First-principles data

1. parallel-plate capacitor of wurtzite-type AlN(0001) with both Al(111) plates grounded, 8 cation planes thick, fcc Al strained to fit the film, abrupt single-domain model, polarized from bottom to top, with one N vacancy in the layer of cation plane 2 from the bottom, one per 58 Å², neutral cell, planes counted from the interface that the polarization points away from: r2SCAN+rVV10 (remark: not checked against measurements; an electrode reconstructed) ΔE_band relative to EF at cation plane no. 1 (defective − defect-free) -0.51 eV, ΔE_band relative to EF at cation plane no. 2 (defective − defect-free) -0.97 eV, ΔE_band relative to EF at cation plane no. 3 (defective − defect-free) -0.71 eV, ΔE_band relative to EF at cation plane no. 4 (defective − defect-free) -0.56 eV, ΔE_band relative to EF at cation plane no. 5 (defective − defect-free) -0.42 eV, ΔE_band relative to EF at cation plane no. 6 (defective − defect-free) -0.29 eV
2. parallel-plate capacitor of wurtzite-type Al0.67Sc0.33N(0001) with both Rh(111) plates grounded, 8 cation planes thick, ordered alloy with zigzag chains of the rarer cation, fcc Rh strained to fit the film, abrupt single-domain model, polarized from bottom to top, with one N moved from the film's outermost layer into the electrode at the bottom interface, one per 83 Å², neutral cell, planes counted from the interface that the polarization points away from: r2SCAN+rVV10 (remark: not checked against measurements) ΔE_band relative to EF at cation plane no. 1 (defective − defect-free) -0.21 eV, ΔE_band relative to EF at cation plane no. 2 (defective − defect-free) -0.09 eV, ΔE_band relative to EF at cation plane no. 3 (defective − defect-free) -0.05 eV, ΔE_band relative to EF at cation plane no. 4 (defective − defect-free) -0.05 eV, ΔE_band relative to EF at cation plane no. 5 (defective − defect-free) -0.05 eV, ΔE_band relative to EF at cation plane no. 6 (defective − defect-free) -0.04 eV
3. RuAl/Al0.67Sc0.33N/RuAl stack in short circuit ((0001)-oriented wurtzite film, Ru-terminated (001) electrodes), 8 cation planes thick, ordered alloy with zigzag chains of the rarer cation, CsCl-type RuAl strained to fit the film, abrupt single-domain model, polarized from bottom to top, with one N moved from the film's outermost layer into the electrode at the bottom interface, one per 83 Å², neutral cell, planes counted from the interface that the polarization points away from: r2SCAN+rVV10 (remark: not checked against measurements; the electrode is strained by up to 5.5%) ΔE_band relative to EF at cation plane no. 1 (defective − defect-free) -0.06 eV, ΔE_band relative to EF at cation plane no. 2 (defective − defect-free) 0.01 eV, ΔE_band relative to EF at cation plane no. 3 (defective − defect-free) 0.03 eV, ΔE_band relative to EF at cation plane no. 4 (defective − defect-free) 0.04 eV, ΔE_band relative to EF at cation plane no. 5 (defective − defect-free) 0.03 eV, ΔE_band relative to EF at cation plane no. 6 (defective − defect-free) 0.02 eV
4. W/o-Hf0.5Zr0.5O2/W stack in short circuit ((001)-oriented Pca2_1 film, (110)-oriented metal), 8 cation planes thick, ordered alloy, bcc W strained to fit the film, abrupt single-domain model, polarization counted from cubic fluorite, polarized from bottom to top, with one O moved from the film's outermost layer into the electrode at the bottom interface, one per 79 Å², neutral cell, planes counted from the interface that the polarization points away from: r2SCAN+rVV10 (remark: not checked against measurements) ΔE_band relative to EF at cation plane no. 1 (defective − defect-free) 0.04 eV, ΔE_band relative to EF at cation plane no. 2 (defective − defect-free) -0.02 eV, ΔE_band relative to EF at cation plane no. 3 (defective − defect-free) -0.04 eV, ΔE_band relative to EF at cation plane no. 4 (defective − defect-free) -0.02 eV, ΔE_band relative to EF at cation plane no. 5 (defective − defect-free) -0.01 eV, ΔE_band relative to EF at cation plane no. 6 (defective − defect-free) -0.01 eV
5. ferroelectric Pca2_1 Hf0.5Zr0.5O2(001) film sandwiched between Ti-terminated TiN(111) electrodes under short-circuit conditions, 8 cation planes thick, ordered alloy, rock-salt TiN strained to fit the film, abrupt single-domain model, polarization counted from cubic fluorite, polarized from bottom to top, with one added O atom between cation planes 6 and 7 from the bottom, one per 79 Å², neutral cell, planes counted from the interface that the polarization points away from: r2SCAN+rVV10 (remark: not checked against measurements; the film became distorted at an interface) ΔE_band relative to EF at cation plane no. 1 (defective − defect-free) 0.00 eV, ΔE_band relative to EF at cation plane no. 2 (defective − defect-free) 0.02 eV, ΔE_band relative to EF at cation plane no. 3 (defective − defect-free) 0.04 eV, ΔE_band relative to EF at cation plane no. 4 (defective − defect-free) 0.05 eV, ΔE_band relative to EF at cation plane no. 5 (defective − defect-free) 0.04 eV, ΔE_band relative to EF at cation plane no. 6 (defective − defect-free) -0.02 eV